amorphous mixed oxide of indium, gallium and zinc in the atomic proportions 2:2:1, 98 O atoms, quenched sample no. 7, free of defects by DFT (r2SCAN) (remark: such values missed their lab check; a learned potential made the glass) => mean absolute ¹⁷O NQCC (C_Q) over all O nuclei 3.81 MHz, mean abs(C_Q) of ¹⁷O (55 sites, O–metal CN = 3) 4.76 MHz, mean abs(C_Q) of ¹⁷O (43 sites, O–metal CN = 4) 2.60 MHz
a-InGaZnO4 at a low density of 5.53 g/cm³, 96 O atoms, quenched sample no. 8, free of defects by DFT (r2SCAN) (remark: such values missed their lab check; a learned potential made the glass) => mean absolute ¹⁷O NQCC (C_Q) over all O nuclei 3.99 MHz, mean abs(C_Q) of ¹⁷O (57 sites, O–metal CN = 3) 4.94 MHz, mean abs(C_Q) of ¹⁷O (39 sites, O–metal CN = 4) 2.60 MHz
amorphous mixed oxide of indium, gallium and zinc in the atomic proportions 3:1:2, 96 O atoms, quenched sample no. 3, free of defects by HSE06 on r²SCAN geometries (remark: such values missed their lab check; a learned potential made the glass) => mean absolute ¹⁷O NQCC (C_Q) over all O nuclei 3.36 MHz, mean abs(C_Q) of ¹⁷O (36 sites, O–metal CN = 3) 4.76 MHz, mean abs(C_Q) of ¹⁷O (60 sites, O–metal CN = 4) 2.52 MHz
amorphous-phase Ga2O3, 108 O atoms, quenched sample no. 2, free of defects by DFT (r2SCAN) (remark: such values missed their lab check; a learned potential made the glass) => mean absolute ¹⁷O NQCC (C_Q) over all O nuclei 4.98 MHz, mean abs(C_Q) of ¹⁷O (3 sites, O–metal CN = 2) 5.39 MHz, mean abs(C_Q) of ¹⁷O (93 sites, O–metal CN = 3) 5.29 MHz, mean abs(C_Q) of ¹⁷O (12 sites, O–metal CN = 4) 2.52 MHz
amorphous indium-gallium oxide (1:1 In:Ga), 108 O atoms, quenched sample no. 2, free of defects by r²SCAN with semicore states (remark: such values missed their lab check; a learned potential made the glass) => mean absolute ¹⁷O NQCC (C_Q) over all O nuclei 4.03 MHz, mean abs(C_Q) of ¹⁷O (64 sites, O–metal CN = 3) 4.99 MHz, mean abs(C_Q) of ¹⁷O (44 sites, O–metal CN = 4) 2.65 MHz
amorphous mixed oxide of indium, gallium and zinc in the atomic proportions 2:1:1, 99 O atoms, quenched sample no. 4, free of defects by HSE06 on r²SCAN geometries (remark: such values missed their lab check; a learned potential made the glass) => mean absolute ¹⁷O NQCC (C_Q) over all O nuclei 3.55 MHz, mean abs(C_Q) of ¹⁷O (40 sites, O–metal CN = 3) 4.94 MHz, mean abs(C_Q) of ¹⁷O (57 sites, O–metal CN = 4) 2.63 MHz
amorphous In-Zn oxide (In:Zn = 2:1), 96 O atoms, defect-free, quenched sample 1 by r²SCAN with semicore states (remark: such values missed their lab check; a learned potential made the glass) => mean absolute ¹⁷O NQCC (C_Q) over all O nuclei 2.72 MHz, mean abs(C_Q) of ¹⁷O (24 sites, O–metal CN = 3) 4.32 MHz, mean abs(C_Q) of ¹⁷O (67 sites, O–metal CN = 4) 2.22 MHz, mean abs(C_Q) of ¹⁷O (5 sites, O–metal CN = 5) 1.57 MHz